Simulation summary

| Compound | Space group | Functional | Remark | ΔE_mix vs. C2/m Cd2TaN3 and C2/m Zn2TaN3 [meV per atom] |
|---|---|---|---|---|
| monoclinic Zn3CdTa2N6 | C2, no. 5 | DFT-PBEsol | doubtful: the cell and its end members may not have kept one structure | -51.32 |